DFT results

When the (010) surface of Sc2NiAs (Amm2) (9.1 Å film) is calculated with r2SCAN+rVV10, the work function Φ is 3.97 eV.